At the ωB97M-V//ωB97X-D3(BJ) level, the gas-phase EI fragmentation pathway SiCl2(NCO) + e⁻ → SiCl(NCO) + Cl⁺ + 2e⁻ (remark: not checked against measurements) shows a thermochemical threshold energy at 0 K of 15.74 eV. At the r2SCAN-D4//ωB97X-D3(BJ) level, the gas-phase EI fragmentation pathway PdF3 + e⁻ → PdF2 + F⁺ + 2e⁻ (remark: not checked against measurements; a ground state's spin is unsure) shows a thermochemical threshold energy at 0 K of 19.91 eV. According to B2GP-PLYP-D3(BJ)//ωB97X-D3(BJ), the gas-phase dissociative ionization e⁻ + Al(MeCp)Me2 → Al(MeCp)Me + CH3⁺ + 2 e⁻ (remark: not checked against measurements) has a thermochemical threshold energy at 0 K of 13.01 eV. According to CCSD(T)//ωB97X-D3(BJ), the gas-phase dissociative electron attachment e⁻ + Si(OMe)(OEt) → Si(OMe)⁻ + OEt (remark: not checked against measurements; a structure keeps a stray imaginary mode) has a thermochemical threshold energy at 0 K of 4.35 eV. According to PBE0-D3(BJ)//ωB97X-D3(BJ), the electron-induced heterolytic cleavage TiClI → TiCl⁺ + I⁻ in the gas phase (remark: not checked against measurements) has a thermochemical threshold energy at 0 K of 7.65 eV. At the CCSD(T)//ωB97X-D3(BJ) level, the gas-phase dissociative ionization e⁻ + SnH2 → SnH + H⁺ + 2 e⁻ (remark: not checked against measurements) shows a thermochemical threshold energy at 0 K of 16.19 eV. According to r2SCAN-D4//ωB97X-D3(BJ), the gas-phase dissociative electron attachment e⁻ + AlMe(nPr) → AlMe + nPr⁻ (remark: not checked against measurements) has a thermochemical threshold energy at 0 K of 1.96 eV. At the r2SCAN-D4//ωB97X-D3(BJ) level, electron-impact cracking of GaHF2 gas to GaHF⁺ + F + 2e⁻ (remark: not checked against measurements) shows a thermochemical threshold energy at 0 K of 13.45 eV. At the ωB97M-V//ωB97X-D3(BJ) level, the gas-phase dissociative ionization e⁻ + Sn(CH2Ph)Cl3 → Sn(CH2Ph)Cl2⁺ + Cl + 2 e⁻ (remark: not checked against measurements) shows a thermochemical threshold energy at 0 K of 11.18 eV. At the B2GP-PLYP-D3(BJ)//ωB97X-D3(BJ) level, the gas-phase ion-pair formation e⁻ + GaMe(OtBu) → GaMe⁺ + OtBu⁻ + e⁻ (remark: not checked against measurements) shows a thermochemical threshold energy at 0 K of 8.45 eV. According to CCSD(T)//ωB97X-D3(BJ), the gas-phase dissociative electron attachment e⁻ + GeH3(iPr) → GeH3⁻ + iPr (remark: not checked against measurements) has a thermochemical threshold energy at 0 K of 1.47 eV. According to ωB97M-V//ωB97X-D3(BJ), the gas-phase ion-pair formation e⁻ + NsBu2 → CH3CH2CH(CH3)N⁺ (rearranged) + CH3CHCH2CH3⁻ + e⁻ (parent molecule: di-sec-butylaminyl radical) (remark: not checked against measurements) has a thermochemical threshold energy at 0 K of 9.53 eV. According to ωB97M-V//ωB97X-D3(BJ), electron-impact cracking of CuO2 gas to CuO⁺ + O + 2e⁻ (remark: not checked against measurements; the double hybrid and the other functionals disagree; a ground state's spin is unsure) has a thermochemical threshold energy at 0 K of 11.81 eV. At the CCSD(T)//ωB97X-D3(BJ) level, the electron-induced heterolytic cleavage BHFCl → BHCl⁺ + F⁻ in the gas phase (remark: not checked against measurements) shows a thermochemical threshold energy at 0 K of 11.40 eV. At the r2SCAN-D4//ωB97X-D3(BJ) level, the gas-phase dissociative ionization e⁻ + CF2=CH → CF2 + CH⁺ + 2 e⁻ (parent molecule: 2,2-difluorovinyl radical) (remark: not checked against measurements) shows a thermochemical threshold energy at 0 K of 16.32 eV. According to CCSD(T)//ωB97X-D3(BJ), the gas-phase dissociative ionization e⁻ + Co(acac) → Co⁺ + acac + 2 e⁻ (acac: acetylacetonato) (remark: not checked against measurements) has a thermochemical threshold energy at 0 K of 11.49 eV.